HSE06 gives neutral Li_i in Ge3SSeTe (P1) (36-site supercell) a computed width of the largest electronic gap close to E_F of 0.848 eV and a computed electronic gap between occupied and empty levels of 0.000 eV.